Sc₂GeAt₂ (#166); r2SCAN+D3(BJ); cell length a: 4.052 Å; lattice parameter c: 31.33 Å; crystal density: 6.513 g/cc; average nearest-neighbour interatomic distance: 2.876 Å; shortest center-to-vertex distance in the Ge coordination polyhedron: 2.739 Å; maximum first-shell bond length around germanium: 2.739 Å